compound; system; functional; remark; core-level Ga 2p binding-energy shift (relative to the mean line inside the In0.5Ga0.5As without the defect) [eV]
Al2O3 film on the In0.5Ga0.5As(110) substrate; "Ga atom (bonded to 3 As at 2.43 to 2.46 Å; 0.0 Å from the defect's centre; 1.3 Å into the In0.5Ga0.5As from the interface) at a Ga dangling bond (backed by three As) (charge +1; 1.3 Å into the In0.5Ga0.5As from the interface) in a stack"; HSE06 ΔSCF; "atoms' shifts narrowly missed their lab check; one small model of the interface; the alloy is an ordered stand-in"; 0.73